Computed values

1. Nb2MoCo in P4/mmm: DFT-LDA (remark: doubtful: it includes the strain energy of another functional's geometry) formation energy -0.05 eV/atom
2. Rb2SrCd2S4 in C2/m: DFT-LDA (remark: doubtful: it includes the strain energy of another functional's geometry) formation energy -1.25 eV/atom
3. Cr5Cu in Cmmm: rev-vdW-DF2 (remark: doubtful: it includes the strain energy of another functional's geometry) formation energy 0.21 eV/atom
4. Cd2HgBeS4 in R3m: DFT (PBEsol) formation energy -0.54 eV/atom
5. Ta3V3CN2 in P3m1: DFT (r2SCAN) formation energy -0.83 eV/atom
6. Mg5ZnSe in P4/mmm: SevenNet-l3i5 (machine-learned potential) formation energy -0.24 eV/atom
7. K2Li2TiTe4 in C222: hybrid DFT (HSE06) formation energy -1.10 eV/atom
8. TiV2S4Se2 in P-3m1: vdW-DF formation energy -1.19 eV/atom
9. Hf2ZrGeO8 in I-4: DFT (r2SCAN) formation energy -3.29 eV/atom
10. CdCu3O4 in R3m: TPSS (remark: doubtful: it includes the strain energy of another functional's geometry) formation energy -0.45 eV/atom
11. LuNbGe4 in Amm2: DFT (PBEsol) (remark: doubtful: it relaxed to a cell whose proportions differ from the given one's by over 8%) formation energy -0.48 eV/atom
12. SrRh2P2 in P3221: SevenNet-l3i5 (machine-learned potential) formation energy -1.04 eV/atom
13. HfPdAgZn in F-43m: vdW-DF-cx formation energy -0.35 eV/atom
14. BeAl2Te3Se in P1: PET-OMAD-S (machine-learned potential) formation energy -0.47 eV/atom
15. Cs2SnCl5Br in I4mm: DFT (PBEsol) formation energy -1.58 eV/atom
16. Hf2Mo2C3 in I4/mmm: DFT-LDA (remark: doubtful: it includes the strain energy of another functional's geometry) formation energy -0.56 eV/atom